compound, theory, "d(Au-I), centre to ligand [Å]", central Au atomic charge from intrinsic atomic orbitals [e], net atomic charge of the central gold atom by Bader partitioning [e]
gaseous AuI, PBE0-D3(BJ), 2.487, 0.27, 0.11